DFT results

formula & case & theory & remark & result \\
\hline
gaseous Cu(acac)(N2) & name: (acetylacetonato)(dinitrogen)copper & B2GP-PLYP-D3(BJ)//ωB97X-D3(BJ) & not checked against measurements; the ion is at best metastable & electron affinity E(optimized neutral) − E(optimized anion) -0.39 eV; vertical photodetachment energy of the anion 0.17 eV \\
gaseous Ta(O)H2 & name: dihydridooxotantalum & CCSD(T)//ωB97X-D3(BJ) & not checked against measurements; a ground state's spin is unsure & electron affinity E(optimized neutral) − E(optimized anion) 1.34 eV; vertical photodetachment energy of the anion 1.49 eV \\
gaseous SbH2Et & name: ethyldihydridoantimony & ωB97M-V//ωB97X-D3(BJ) & not checked against measurements; the ion is at best metastable & electron affinity E(optimized neutral) − E(optimized anion) -0.74 eV; vertical photodetachment energy of the anion 0.30 eV \\
gaseous AlCl(NH2)2 & name: diamidochloroaluminium & PBE0-D3(BJ)//ωB97X-D3(BJ) & not checked against measurements; the ion is at best metastable & electron affinity E(optimized neutral) − E(optimized anion) 0.09 eV; vertical photodetachment energy of the anion 1.33 eV \\
gaseous F2 & name: fluorine & ωB97M-V//ωB97X-D3(BJ) & not checked against measurements & electron affinity (adiabatic, anion much stretched) 3.27 eV \\
gaseous WOF & name: fluorooxotungsten & ωB97M-V//ωB97X-D3(BJ) & not checked against measurements; a ground state's spin is unsure & electron affinity E(optimized neutral) − E(optimized anion) 1.93 eV; vertical photodetachment energy of the anion 2.08 eV \\
gaseous Ge(NHMe)(NEtMe) & name: (ethylmethylamido)(methylamido)germanium & ωB97M-V//ωB97X-D3(BJ) & not checked against measurements; the ion is at best metastable & electron affinity E(optimized neutral) − E(optimized anion) -0.20 eV; vertical photodetachment energy of the anion 0.32 eV \\
gaseous HfCp2Me & name: bis(cyclopentadienyl)(methyl)hafnium & ωB97M-V//ωB97X-D3(BJ) & not checked against measurements; more diffuse functions might bind the anion more & electron affinity E(optimized neutral) − E(optimized anion) 0.09 eV; vertical photodetachment energy of the anion 0.16 eV \\
gaseous AlCpMe2 & name: (cyclopentadienyl)dimethylaluminium & r2SCAN-D4//ωB97X-D3(BJ) & not checked against measurements; the ion is at best metastable & adiabatic EA with rearrangement of the anion 0.13 eV; vertical detachment energy of the isomerized anion 1.19 eV \\
gaseous AlMeCl2 & name: dichloro(methyl)aluminium & B2GP-PLYP-D3(BJ)//ωB97X-D3(BJ) & not checked against measurements & electron affinity E(optimized neutral) − E(optimized anion) 0.77 eV; vertical photodetachment energy of the anion 1.89 eV \\
gaseous MoF4(NCO) & name: tetrafluoro(isocyanato)molybdenum & ωB97M-V//ωB97X-D3(BJ) & not checked against measurements & electron affinity E(optimized neutral) − E(optimized anion) 3.68 eV \\
gaseous BCl2(OSiH3) & name: dichloro(siloxy)borane & PBE0-D3(BJ)//ωB97X-D3(BJ) & not checked against measurements; the ion is at best metastable & electron affinity E(optimized neutral) − E(optimized anion) 0.12 eV; vertical photodetachment energy of the anion 1.78 eV \\
gaseous AuO & name: gold monoxide & ωB97M-V//ωB97X-D3(BJ) & not checked against measurements; unsure, as CCSD(T) disagrees; may be wrong, to judge by measurements & electron affinity E(optimized neutral) − E(optimized anion) 2.07 eV \\
gaseous AlCl(dmae) & name: chloro(2-dimethylaminoethoxo)aluminium & ωB97M-V//ωB97X-D3(BJ) & not checked against measurements & electron affinity E(optimized neutral) − E(optimized anion) 1.21 eV \\
gaseous CoCl(C2H4) & name: chloro(ethylene)cobalt & ωB97M-V//ωB97X-D3(BJ) & not checked against measurements; spin-contaminated & electron affinity E(optimized neutral) − E(optimized anion) 0.84 eV \\
gaseous NH2CH2CH2 & - & ωB97M-V//ωB97X-D3(BJ) & not checked against measurements & electron affinity E(optimized neutral) − E(optimized anion) 0.25 eV \\